Simulation summary

Task: estimate the ωB97M-V//ωB97X-D3(BJ) result for gaseous HfCl4(NMe3) (name: tetrachloro(trimethylamine)hafnium) (remark: not checked against measurements).
Answer: ionisation energy (vertical) 10.73 eV, adiabatic ionisation energy (cation relaxes to weakly associated fragments) 8.53 eV, VEA 0.34 eV, adiabatic electron affinity Eea 0.69 eV and negative-ion vertical detachment energy 1.45 eV

Task: estimate the ωB97M-V//ωB97X-D3(BJ) result for gaseous SeMe2 (name: dimethylselenium).
Answer: ionisation energy (vertical) 8.28 eV

Task: estimate the B2GP-PLYP-D3(BJ)//ωB97X-D3(BJ) result for gaseous Nb(OH)4 (name: tetrahydroxoniobium) (remark: not checked against measurements).
Answer: ionisation energy (vertical) 6.80 eV, adiabatic ionization energy 5.66 eV, adiabatic electron affinity Eea 0.43 eV and negative-ion vertical detachment energy 1.19 eV

Q: What does r2SCAN-D4//ωB97X-D3(BJ) give for gaseous WI (name: tungsten monoiodide) (remark: not checked against measurements; includes a large, rough spin-orbit shift)?
A: The ionisation energy (vertical) is 7.67 eV and the adiabatic ionization energy is 7.63 eV.

Task: estimate the r2SCAN-D4//ωB97X-D3(BJ) result for gaseous Mo(MeCp)(CO)2(NO) (name: dicarbonyl(methylcyclopentadienyl)(nitrosyl)molybdenum) (remark: not checked against measurements; the double hybrid and the other functionals disagree).
Answer: ionisation energy (vertical) 7.76 eV and adiabatic ionization energy 7.56 eV

Q: What does PBE0-D3(BJ)//ωB97X-D3(BJ) give for gaseous HfBr3 (name: hafnium tribromide) (remark: not checked against measurements)?
A: The ionisation energy (vertical) is 7.80 eV, the adiabatic ionization energy is 7.54 eV, the VEA is 1.21 eV, the adiabatic electron affinity Eea is 1.23 eV and the negative-ion vertical detachment energy is 1.34 eV.

Task: estimate the B2GP-PLYP-D3(BJ)//ωB97X-D3(BJ) result for gaseous ZrF4(PH3) (name: tetrafluoro(phosphine)zirconium) (remark: not checked against measurements).
Answer: ionisation energy (vertical) 11.58 eV, adiabatic ionisation energy (cation relaxes to weakly associated fragments) 9.69 eV, adiabatic electron affinity Eea 0.28 eV and negative-ion vertical detachment energy 1.21 eV

Task: estimate the B2GP-PLYP-D3(BJ)//ωB97X-D3(BJ) result for gaseous ZnMe2(NCMe) (name: (acetonitrile)dimethylzinc) (remark: not checked against measurements).
Answer: ionisation energy (vertical) 8.45 eV and adiabatic ionization energy 7.47 eV